First-principles data

W2Ni5Pt (P-4m2), far pair / r²SCAN+SOC (remark: doubtful: it includes the strain energy of another functional's geometry) / binding energy Eb of the defect pair (negative for attraction): 0.026 eV
Hf₁₀MoGe₅ (C2/m, No. 12), two dopants in close proximity / GGA-PBEsol (remark: doubtful) / binding energy Eb of the defect pair (negative for attraction): -0.516 eV
Ge₈Ru₂AsP₇ (P1, No. 1), two dopants in close proximity / SevenNet-0 (machine-learned potential) / binding energy Eb of the defect pair (negative for attraction): 0.022 eV
PdB₁₁Si₄ (P1, No. 1), middle dopant pair / MACE-MPA-0 (machine-learned potential) (remark: doubtful: it relaxed to a cell whose proportions differ from the given one's by over 8%) / binding energy Eb of the defect pair (negative for attraction): -1.103 eV
Ni7RhAl8 (Cmmm), middle pair / PET-OMAD-S (machine-learned potential) / binding energy Eb of the defect pair (negative for attraction): -0.001 eV
Bi8Se5Cl (Cm), close pair / PET-OMAD-S+D3(BJ) (machine-learned potential) / binding energy Eb of the defect pair (negative for attraction): -0.007 eV
PdPt₁₁Te₆ (P1, No. 1), distant dopant pair / r²SCAN (remark: doubtful: the cells may differ in a second way, such as a distortion that only some of them made, so their differences needn't come from the stated change) / binding energy Eb of the defect pair (negative for attraction): -0.008 eV
Zn₁₃Fe₂S₆Se₉ (P1, No. 1), distant dopant pair / GGA-PBEsol (remark: doubtful: the reference from which the result counts may be unsound) / binding energy Eb of the defect pair (negative for attraction): -0.074 eV
PdW₁₅ (R3̄m, No. 166), distant dopant pair / EAM (force field) / binding energy Eb of the defect pair (negative for attraction): -0.004 eV
TaTi₇N₄ (Imma, No. 74), middle dopant pair / r²SCAN+SOC (remark: doubtful: it includes the strain energy of another functional's geometry) / binding energy Eb of the defect pair (negative for attraction): 0.046 eV
Ti₇WSn₂C₄P₂ (Cm, No. 8), two dopants in close proximity / HISS (remark: doubtful: it includes the strain energy of another functional's geometry) / binding energy Eb of the defect pair (negative for attraction): -0.070 eV
Mg₇PbGe₄ (Imm2, No. 44), middle dopant pair / r²SCAN (remark: doubtful: the cells may differ in a second way, such as a distortion that only some of them made, so their differences needn't come from the stated change) / binding energy Eb of the defect pair (negative for attraction): -0.739 eV
Ga₂Al₄P₅Se (Cm, No. 8), distant dopant pair / WC (remark: doubtful: it includes the strain energy of another functional's geometry) / binding energy Eb of the defect pair (negative for attraction): 0.138 eV
Ca₁₀InHg₅ (Cm, No. 8), middle dopant pair / PET-OMat-S (machine-learned potential) / binding energy Eb of the defect pair (negative for attraction): -0.003 eV
Ta₇BiGa₄C₄ (P6̄m2, No. 187), middle dopant pair / r²SCAN (remark: doubtful) / binding energy Eb of the defect pair (negative for attraction): -0.682 eV
Zn₂Pt₁₉Ag₁₅ (Cm, No. 8), distant dopant pair / BEEF-vdW (remark: doubtful: it includes the strain energy of another functional's geometry) / binding energy Eb of the defect pair (negative for attraction): -0.172 eV